Calculated properties

Q: What does RPBE//r2SCAN+rVV10 give for the ligand transfer F* + GaCl3 → Cl* + GaFCl2, which hands Cl to a top Ga atom (originally bonded to 3 F and 2 O) on fluorinated β-Ga2O3(010), with 11.6 F per nm² (1.37 nm² cell) (remark: not checked against measurements; the surface is metastable, as it has a lower form)?
A: The ΔE_min of the bound states found relative to the separated reactants is -0.51 eV.

Task: estimate the HSE06-D3(BJ)//r2SCAN+rVV10 result for the ligand transfer F* + SiCl(CH3)3 → Cl* + SiF(CH3)3, which hands Cl to a top Al atom (originally bonded to 5 F) on five-coordinate site of α-AlF3(01-12) (1.92 nm² cell) (remark: not checked against measurements).
Answer: ΔE_min of the bound states found relative to the separated reactants -1.78 eV

Q: What does HSE06-D3(BJ)//r2SCAN+rVV10 give for the ligand transfer F* + SnCl4 → Cl* + SnFCl3, which hands Cl to a top Zr atom (originally bonded to 5 F and 3 O) on fluorinated (-111)-oriented slab of monoclinic ZrO2 with 18.0 × 10¹⁴ fluorine atoms per cm² (1.33 nm² cell) (remark: not checked against measurements; the starting site has a lower form; the surface is metastable, as it has a lower form)?
A: The ΔE_min of the bound states found relative to the separated reactants is -0.84 eV.

Q: What does HSE06-D3(BJ)//r2SCAN+rVV10 give for the ligand transfer F* + SiHCl(CH3)2 → Cl* + SiHF(CH3)2, which hands Cl to a top Mg atom (originally bonded to 5 F) on (110) MgF2 surface (1.58 nm² cell) (remark: not checked against measurements)?
A: The ΔE_min of the bound states found relative to the separated reactants is -1.36 eV.

Task: estimate the rev-vdW-DF2//r2SCAN+rVV10 result for the ligand transfer F* + GaCl3 → Cl* + GaFCl2, which hands Cl to a top Hf atom (originally bonded to 5 F and 1 O) on am-HfO2 with 6.7 F per nm² of surface (1.19 nm² cell) (remark: not checked against measurements; one patch of a glass that a learned potential made; the surface is metastable, as it has a lower form).
Answer: ΔE_min of the bound states found relative to the separated reactants -1.30 eV and reaction energy from the most strongly bound state found to the separated products 1.90 eV

Q: What does RPBE//r2SCAN+rVV10 give for the ligand transfer F* + SiHCl(CH3)2 → H* + SiFCl(CH3)2, which hands H to a top Al atom (originally bonded to 2 O and 2 F) on fluorinated α-Al2O3(0001), with 10.2 F per nm² (1.37 nm² cell) (remark: not checked against measurements; the starting site has a lower form)?
A: The ΔE_min of the bound states found relative to the separated reactants is 0.34 eV and the reaction energy from the most strongly bound state found to the separated products is -0.07 eV.

Task: estimate the HSE06-D3(BJ)//r2SCAN+rVV10 result for the ligand transfer F* + HCl → Cl* + HF, which hands Cl to a top Ga atom (originally bonded to 5 F) on 5-coordinated surface site of GaF3 (01-12) (2.01 nm² cell) (remark: not checked against measurements).
Answer: ΔE_min of the bound states found relative to the separated reactants -1.55 eV

Q: What does RPBE//r2SCAN+rVV10 give for the ligand transfer F* + Zn(C2H5)2 → C2H5* + ZnF(C2H5), which hands C2H5 to a top Al atom (originally bonded to 4 F and 2 O) on amorphous-state AlOF (1.39 nm² cell) (remark: not checked against measurements; one site of one small amorphous model; the starting site has a lower form)?
A: The ΔE_min of the bound states found relative to the separated reactants is -0.38 eV.

Task: estimate the rev-vdW-DF2//r2SCAN+rVV10 result for the ligand transfer F* + In(CH3)3 → CH3* + InF(CH3)2, which hands CH3 to a top Zn atom (originally bonded to 4 F and 1 O) on fluorinated (10-10) facet of wurtzite-phase ZnO carrying 11.9 F per square nanometre (1.34 nm² cell) (remark: not checked against measurements; the surface is metastable, as it has a lower form).
Answer: ΔE_min of the bound states found relative to the separated reactants -1.62 eV and reaction energy from the most strongly bound state found to the separated products 1.79 eV

Q: What does RPBE//r2SCAN+rVV10 give for the ligand transfer F* + TiCl4 → Cl* + TiFCl3, which hands Cl to a top Sc atom (originally bonded to 6 F) on ScF3 (100) facet at its site of sixfold coordination (1.62 nm² cell) (remark: not checked against measurements)?
A: The ΔE_min of the bound states found relative to the separated reactants is 0.02 eV and the reaction energy from the most strongly bound state found to the separated products is 0.06 eV.

Q: What does ωB97M-V//r2SCAN+rVV10 give for the ligand transfer F* + SiHCl(CH3)2 → Cl* + SiHF(CH3)2, which hands Cl to a top In atom (originally bonded to 6 F) on InF3(01-12) (1.17 nm² cell) (remark: not checked against measurements)?
A: The ΔE_min of the bound states found relative to the separated reactants is -1.28 eV and the reaction energy from the most strongly bound state found to the separated products is 0.57 eV.